DFT results

compound  space group  theory  mass-specific isochoric heat capacity at 298 K [J/g·K]
Ca4SbPO  I4mm  r2SCAN meta-GGA  0.485
BaGeSiS4  P21/m  r²SCAN+rVV10  0.420
Ag2Zn(CO3)2  R-3  r2SCAN meta-GGA  0.465
laurionite-type barium hydroxide iodide  -  r²SCAN+rVV10  0.290
strontium orthogermanate  Ama2  r2SCAN meta-GGA  0.448
MnSbSe2Br  Pnma  r²SCAN+rVV10  0.291
orthorhombic perovskite yttrium cobaltite  -  r²SCAN+U  0.473
La2AgCuO2Te2  P-4m2  r2SCAN meta-GGA  0.252
cobalt metaphosphate  C2/c  r²SCAN+U  0.656
SrCuSF  P4/nmm  r2SCAN meta-GGA  0.458
In3AlAs4  P-43m  r²SCAN+rVV10  0.278
scheelite ErCrO4  -  r²SCAN+U  0.392
lead monoxide  Pnma  r²SCAN+rVV10  0.200
ScVO4  Cmcm  r2SCAN meta-GGA  0.679
AlCrO3  R-3  r²SCAN+U  0.655
copper uranate  P2_1/c  r2SCAN meta-GGA  0.329
Ni2MnGeO6  R3  r²SCAN+U  0.534
Y2VO4(AsO4)  I-4m2  r2SCAN meta-GGA  0.510
La4Ga6O15  Ima2  r2SCAN meta-GGA  0.401
MgCoFe4O8  R3m  r²SCAN+U  0.613
LiNO2·H2O  P2_1/c  r²SCAN+rVV10  1.39
argyrodite Li6O(PO4)Br  -  r2SCAN meta-GGA  0.989
PtSnSe4  P2/m  r²SCAN+rVV10  0.226
MnInMoF6  P-31c  r²SCAN+U  0.520